Ag4KSb2 (R-3m, No. 166) by r2SCAN, from the Fermi surface → average Drude plasma frequency 3.73 eV
Li2PbSnS4 (I-42m) by r2SCAN+rVV10 → dn_avg/dP 21.16 10⁻³ per GPa, highest photoelastic stress coefficient 54.79 per TPa, maximum M_2 (longitudinal acoustic mode) 75.8 10⁻¹⁵ s³/kg, max. Brillouin FOM (n⁷p²/ρv) 892.5 10⁻⁹ m² s/kg